Simulation summary

| compound | symmetry | functional | result |
|---|---|---|---|
| Nb3Ir2Se10 | P-1, No. 2 | r²SCAN+rVV10 | ρλ along the worst axis 449 ×10⁻¹⁶ Ω m² |
| BaSrAu2Ga2 | P-3m1 | r2SCAN | ρλ along the worst axis 25.9 ×10⁻¹⁶ Ω m² |
| BaAuSnTe3 | P21/m, No. 11 | r²SCAN+rVV10 | ρλ along the worst axis 110 ×10⁻¹⁶ Ω m² |
| Ca2Au6Ge3 | P-62m, No. 189 | r2SCAN | ρλ along the worst axis 31.8 ×10⁻¹⁶ Ω m² |
| Ce5SmN6 | C2/m | r2SCAN | ρλ along the worst axis 20.7 ×10⁻¹⁶ Ω m²; spin polarization of the current -56 % |
| Rh2Cu | P-3m1, No. 164 | r2SCAN | ρλ along the worst axis 6.73 ×10⁻¹⁶ Ω m² |
| FeNi4 | Immm, No. 71 | r2SCAN | ρλ along the worst axis 11.1 ×10⁻¹⁶ Ω m²; spin polarization of the current 62 % |
| LuCoC2 | Amm2, No. 38 | r2SCAN | ρλ along the worst axis 32.2 ×10⁻¹⁶ Ω m² |
| HfTa2Sn | P21/m, No. 11 | r2SCAN | ρλ along the worst axis 36.0 ×10⁻¹⁶ Ω m² |
| Zr2NiAl5 | Pbam | r2SCAN | ρλ along the worst axis 23.7 ×10⁻¹⁶ Ω m² |
| Mg14MnZn | Amm2 | r2SCAN | ρλ along the worst axis 19.0 ×10⁻¹⁶ Ω m²; spin polarization of the current 25 % |
| VIrGa | P-62m, No. 189 | r2SCAN | ρλ along the worst axis 49.7 ×10⁻¹⁶ Ω m² |
| LaAu9In2 | R-3m, No. 166 | r2SCAN | ρλ along the worst axis 19.5 ×10⁻¹⁶ Ω m² |
| Mg2Zn7 | R-3m | r2SCAN | ρλ along the worst axis 18.0 ×10⁻¹⁶ Ω m² |
| TlBa5I4 | I4/m, No. 87 | r²SCAN+rVV10 | ρλ along the worst axis 74.0 ×10⁻¹⁶ Ω m² |
| Sc6Sb5Te | C2/m, No. 12 | r²SCAN+rVV10 | ρλ along the worst axis 34.6 ×10⁻¹⁶ Ω m² |
| La4ON2 | R-3m, No. 166 | r²SCAN+rVV10 | ρλ along the worst axis 77.3 ×10⁻¹⁶ Ω m²; spin polarization of the current -22 % |
| Y2CoRuSi2 | P-4m2 | r2SCAN | ρλ along the worst axis 20.1 ×10⁻¹⁶ Ω m²; spin polarization of the current 8 % |
| VBeH | Cmcm | r2SCAN | ρλ along the worst axis 44.9 ×10⁻¹⁶ Ω m² |
| Ca2Pd3AgGe4 | P-4m2, No. 115 | r2SCAN | ρλ along the worst axis 26.1 ×10⁻¹⁶ Ω m² |
| Ru2GeAs | Pmc21, No. 26 | r2SCAN | ρλ along the worst axis 42.9 ×10⁻¹⁶ Ω m² |
| ScZr2Ru | P4mm, No. 99 | r2SCAN | ρλ along the worst axis 28.3 ×10⁻¹⁶ Ω m² |
| Ca2AuBi | P4/mmm, No. 123 | r²SCAN+rVV10 | ρλ along the worst axis 53.3 ×10⁻¹⁶ Ω m² |
| HfIr6Al5 | Immm, No. 71 | r2SCAN | ρλ along the worst axis 48.5 ×10⁻¹⁶ Ω m² |